| Formula | Space group | System | Method | Remark | Result |
|---|---|---|---|---|---|
| Zr$_{3}$ScSb$_{2}$ | P$\bar{4}$m2 | - | BLYP | - | density of states within about 0.4 eV of the Fermi level 0.834 states/eV per atom |
| CuInGe$_{2}$O$_{6}$ | R3 | - | DFT (PBEsol) | - | density of states within about 0.4 eV of the Fermi level 0.668 states/eV per atom; shear modulus (Hill average) 86.45 GPa; Young's modulus (Hill average) 221.5 GPa; elastic constant C11 338.2 GPa; elastic constant C12 146.4 GPa; elastic constant C13 90.48 GPa |
| HfZrH$_{4}$ | P4/mmm | - | DFT-LDA | - | density of states within about 0.4 eV of the Fermi level 0.203 states/eV per atom; energy of mixing from ZrH2 and HfH2 in the I4/mmm structure -1.583 meV/atom |
| GaAl$_{5}$N$_{5}$Sb | P3m1 | - | DFT-LDA | - | density of states within about 0.4 eV of the Fermi level 0.093 states/eV per atom |
| WMoSi$_{4}$C$_{6}$ | P3m1 | - | LAK | - | density of states within about 0.4 eV of the Fermi level 0.281 states/eV per atom |
| Hf$_{2}$Ti$_{3}$ZrN$_{6}$ | P$\bar{3}$m1 | - | r2SCAN meta-GGA | - | density of states within about 0.4 eV of the Fermi level 0.384 states/eV per atom |
| Sr$_{4}$Ir$_{4}$AlSnSi$_{2}$ | I4mm | - | mBEEF | - | density of states within about 0.4 eV of the Fermi level 0.507 states/eV per atom; energy of mixing from Sr2Ir2AlSi and Sr2Ir2SnSi in the P4mm structure 4.014 meV/atom |
| Mg2HfZr7Zn2 | I4mm | +2% uniaxial strain along [001] | r2SCAN meta-GGA | - | density of states within about 0.4 eV of the Fermi level 0.816 states/eV per atom; energy relative to the unstrained cell 1.102 meV/atom; uniaxial stress, positive in tension 0.676 GPa |
| Pd$_{2}$CuAl | Fmmm | - | r2SCAN+SOC | - | density of states within about 0.4 eV of the Fermi level 0.253 states/eV per atom |
| WAl$_{5}$ | P6$_{3}$22 | - | WC | - | density of states within about 0.4 eV of the Fermi level 0.185 states/eV per atom |
| Nb2Ru | P4/mmm | - | HISS | - | density of states within about 0.4 eV of the Fermi level 0.459 states/eV per atom |
| Rh6CuNiAl4 | I4/mmm | -2.25% biaxial strain in the (100) plane | r2SCAN meta-GGA | - | density of states within about 0.4 eV of the Fermi level 0.487 states/eV per atom; spin polarisation near the Fermi level -25.47 %; largest spin moment on one atom 1.134 μB; energy relative to the unstrained cell 18.23 meV/atom; mean in-plane stress, positive in tension -10.50 GPa |
| Hf$_{2}$TaNbSi$_{2}$ | Immm | - | r2SCAN meta-GGA | - | density of states within about 0.4 eV of the Fermi level 0.450 states/eV per atom; highest zone-centre vibration of the computed cell 371.6 cm⁻¹ |
| CrRe$_{3}$Fe$_{2}$Al$_{2}$ | Fmmm | - | r2SCAN meta-GGA | - | density of states within about 0.4 eV of the Fermi level 0.740 states/eV per atom; shear modulus (Hill average) 133.2 GPa; Young's modulus (Hill average) 343.8 GPa; highest zone-centre vibration of the computed cell 429.3 cm⁻¹; Poisson's ratio (Hill average) 0.290; longitudinal speed of sound in a polycrystal 6.015 km/s |
| ZrTiAu8 | P4/m | - | r2SCAN+rVV10 | - | density of states within about 0.4 eV of the Fermi level 0.536 states/eV per atom |
| Y$_{4}$Te$_{3}$Se$_{5}$ | Fmm2 | - | optPBE-vdW | - | density of states within about 0.4 eV of the Fermi level 0.178 states/eV per atom |
| CaIn$_{4}$Bi$_{2}$ | C2/m | - | HSE12 | - | density of states within about 0.4 eV of the Fermi level 0.408 states/eV per atom |
| TbMnCoSi$_{2}$ | I$\bar{4}$m2 | - | DFT (PBEsol) | - | density of states within about 0.4 eV of the Fermi level 1.811 states/eV per atom; spin polarisation near the Fermi level -72.76 %; highest zone-centre vibration of the computed cell 425.9 cm⁻¹; largest spin moment on one atom 5.954 μB; energy of mixing from TbMn2Si2 and TbCo2Si2 in the I4/mmm structure 28.54 meV/atom |
| ZrTiVO | Immm | - | HSE06 hybrid DFT | - | density of states within about 0.4 eV of the Fermi level 0.443 states/eV per atom; highest zone-centre vibration of the computed cell 512.5 cm⁻¹; energy of mixing from ZrTi2O and ZrV2O in the Cmmm structure 27.37 meV/atom |
| Sc$_{4}$FeRu$_{3}$ | Im$\bar{3}$m | - | r2SCAN meta-GGA | - | density of states within about 0.4 eV of the Fermi level 0.863 states/eV per atom; spin polarisation near the Fermi level -43.69 %; shear modulus (Hill average) 10.59 GPa; Young's modulus (Hill average) 31.03 GPa; highest zone-centre vibration of the computed cell 286.3 cm⁻¹; largest spin moment on one atom 2.806 μB |
| MgTi2O4 | Fd-3m | +1% biaxial strain in the (110) plane | TM | - | density of states within about 0.4 eV of the Fermi level 0.603 states/eV per atom; energy relative to the unstrained cell 1.451 meV/atom; mean in-plane stress, positive in tension 2.430 GPa |
| Pd$_{4}$SiGe | Imma | - | r2SCAN meta-GGA | - | density of states within about 0.4 eV of the Fermi level 0.184 states/eV per atom; highest zone-centre vibration of the computed cell 402.4 cm⁻¹; energy of mixing from Pd2Si and Pd2Ge in the P4/nmm structure 4.593 meV/atom |
| La$_{5}$YAu$_{4}$In$_{2}$ | I4mm | - | DFT (PBEsol) | doubtful: the average over energy may be far from the value at the Fermi level itself, and can even change the other way | density of states within about 0.4 eV of the Fermi level 0.886 states/eV per atom |
| ScTiFe$_{2}$Re$_{2}$ | Imm2 | - | SOGGA | - | density of states within about 0.4 eV of the Fermi level 1.043 states/eV per atom; spin polarisation near the Fermi level -1.64 %; largest spin moment on one atom 1.394 μB |